Crystal  Symmetry  Method  Result
CdCuF6Na2  P2_1/c, #14  r²SCAN+U  average partial charge on sodium by Bader partitioning 0.91 e; average partial charge on copper by Bader partitioning 1.44 e; average partial charge on cadmium by Bader partitioning 1.49 e; average partial charge on fluorine by Bader partitioning -0.79 e
Rb2CaPaSe4  P2/m  hybrid DFT (HSE06)  calculated band-gap energy 2.21 eV
BaSe4SiSr  P2_1/m, #11  r²SCAN+rVV10  volume per atom 28.9 Å3/atom
C32H24N2O8Rh2  C2/m, #12  r²SCAN+rVV10  dNN(H–C) 1.08 angstrom; dNN(C–O) 1.27 angstrom; dNN(N–C) 1.34 angstrom; first-neighbor distance r(C–C) 1.38 angstrom; dNN(Rh–O) 2.03 angstrom
BaIn2Sn2Sr  P6_3/mmc, #194  DFT (r2SCAN)  formation energy per atom -0.68 eV/atom
ThTiSi3  P63/mmc  DFT (r2SCAN)  Th 6d PDOS at EF (states/eV/Th atom) 0.31; Th 5f PDOS at EF (states/eV/Th atom) 0.39; Ti 3d PDOS at EF (states/eV/Ti atom) 1.16; Si 3p PDOS at EF (states/eV/Si atom) 0.18
Ag6SSe2  P4_2/mnm, #136  r²SCAN shifted to the HSE06 gap  calculated absorption edge offset above Eg 0.42 eV; lowest photon energy with direct absorption coefficient α_dir ≥ 10 μm⁻¹ 1.83 eV; direct absorption coefficient at 589 nm 19 per μm; η_max of an ideal 0.5 μm thick solar cell (direct transitions only) 19.4 %
Cl8MnNaSn2  P2/m, #10  r²SCAN+U+rVV10  volume per atom 26.1 Å3/atom
FeNi2O6Sn  R3, #146  r²SCAN+U  slope of ln(magnetic moment) vs. ln(volume) 0.37; bulk modulus under hydrostatic loading 194 GPa
GeLaPPd  P4/nmm, #129  DFT (r2SCAN)  D(EF) 0.43 per eV per atom
Cu2In2STe3  C2, #5  r²SCAN+rVV10  elastic constant C46 0.0 GPa
KCo2ScCl8  C2/m  r²SCAN+U+rVV10  electron effective mass m* 24.00 m_e
CaNiO6Ru  C2, #5  r²SCAN+U  magnetic polarization J 0.22 T; DOS spin polarization at EF 100 %
CuGa5S8  C2, #5  r²SCAN shifted to the HSE06 gap  refractive index n for 589 nm light polarised at 9° to the c axis 2.55; nb(589 nm) 2.55; refractive index at 589 nm nearly normal to the bc plane 2.59
antiperovskite AlCLu3  -  DFT (r2SCAN)  reflection dip wavelength λ_dip 660 nm; minimum reflectance of the dip 41 %
CoGaLa2  P2_1/m, #11  DFT (r2SCAN)  slope of ln(magnetic moment) vs. ln(volume) 1.88; bulk modulus under hydrostatic loading 42.5 GPa
Br6Cs2Re  Fm-3m, #225  r²SCAN+rVV10  net magnetization 0.00 μB per atom
Hf4GeC2As  P-6m2  DFT (r2SCAN)  Ge-site Vzz -20.9 ×10²¹ V/m²; ηQ(Ge) 0.00; magnitude of CQ(Ge) 99.2 MHz; position of the highest-frequency peak in the germanium NQR spectrum 16.5 MHz; C-site Vzz 0.10 ×10²¹ V/m²; ηQ(C) 0.00
Ba2YFe3O8  P4/mmm  r²SCAN+U  net magnetization 0.00 μB per atom
GeSb2Te4  R3m  r²SCAN+rVV10  elastic constant C11 81.4 GPa; elastic constant C12 20.6 GPa; elastic constant C13 19.9 GPa; elastic constant C33 34.4 GPa; elastic constant C44 24.2 GPa; elastic constant C14 12.5 GPa
Fe2O5Ti  Cmc2_1, #36  r²SCAN+U  net magnetization 0.00 μB per atom
SrZn2SnGe  I4mm  DFT (r2SCAN)  mean Bader basin volume V_Bader of Sr 20.0 Å^3; mean Bader basin volume V_Bader of Zn 18.2 Å^3; mean Bader basin volume V_Bader of Sn 30.2 Å^3; mean Bader basin volume V_Bader of Ge 25.9 Å^3
AgLa2O6Pt  C2/m, #12  DFT (r2SCAN)  maximum sphere-projected spin moment 0.34 μB
In2La3  P4/mbm, #127  DFT (r2SCAN)  number of electrons in occupied 5p states per In atom 2.2; In 5p-band center vs. EF (occupied states) -1.11 eV
Ir3Rh3Sc2  Pmmm, #47  hybrid DFT (HSE06)  calculated band-gap energy 0.00 eV
AgSc2Zr  Imm2, #44  DFT (r2SCAN)  number of electrons in occupied 3d states per Sc atom 1.8; Sc 3d-band center vs. EF (occupied states) -1.19 eV; number of electrons in occupied 4d states per Zr atom 3.3; Zr 4d-band center vs. EF (occupied states) -1.20 eV; number of electrons in occupied 4d states per Ag atom 9.7; Ag 4d-band center vs. EF (occupied states) -5.37 eV
LaSc2Zr  R3m, #160  DFT (r2SCAN)  width of the photon-energy range with hyperbolic dispersion 0.00 eV; average imaginary part of the interband relative permittivity (800–2500 nm) 47
Rb2Pu3MoO12  C2  DFT (r2SCAN)  dNN(Mo–O) 1.86 angstrom; dNN(Pu–O) 1.98 angstrom; dNN(Rb–O) 2.91 angstrom
Cu2MgZn  Fm-3m, #225  DFT (r2SCAN)  imaginary part of the dielectric constant due to interband transitions at 0.5 eV 50; imaginary part of the dielectric constant due to interband transitions at 0.75 eV 9.8; imaginary part of the dielectric constant due to interband transitions at 1 eV 3.7; imaginary part of the dielectric constant due to interband transitions at 1.25 eV 1.8; imaginary part of the dielectric constant due to interband transitions at 1.5 eV 1.0; imaginary part of the dielectric constant due to interband transitions at 2 eV 2.7
Pb2MnSnCl8  P2/m  r²SCAN+U+rVV10  electron effective mass along an axis tilted 6 degrees from [10−1] 0.79 m_e; electron effective mass along the b axis 0.97 m_e; electron effective mass along an axis tilted 9 degrees from [101] 8.8 m_e
Cs6F8Zn  R-3, #148  r²SCAN shifted to the HSE06 gap  lowest photon energy with direct absorption coefficient α_dir ≥ 1 μm⁻¹ 7.65 eV; calculated absorption edge offset above Eg 0.59 eV; lowest photon energy with direct absorption coefficient α_dir ≥ 10 μm⁻¹ 8.20 eV; direct absorption coefficient at 589 nm 0.00 per μm; η_max of an ideal 0.5 μm thick solar cell (direct transitions only) 0.0 %
F5V  P2_1, #4  r²SCAN+rVV10  dNN(V–F) 1.69 angstrom